Calculated properties

Formula	Space group	Case	Method	Result
GaAl7N8	Cm	C on Ga's site, an ordered alloy	DD-RSH-CAM	minimum C–N interatomic distance in charge state +1 1.56 Å; Δr(C) from the lattice site, q = +1 0.01 Å; minimum C–N interatomic distance in charge state 0 1.48 Å; Δr(C) from the lattice site, q = 0 0.63 Å; minimum C–N interatomic distance in charge state -1 1.56 Å; Δr(C) from the lattice site, q = -1 0.97 Å
Al7BN8	Cm	C on Al's site, an ordered alloy, on the 4b site with 4 N neighbours at a mean 1.90 Å	DFT-r2SCAN	minimum C–N interatomic distance in charge state +1 1.35 Å; Δr(C) from the lattice site, q = +1 0.36 Å; minimum C–N interatomic distance in charge state -1 1.52 Å; Δr(C) from the lattice site, q = -1 0.92 Å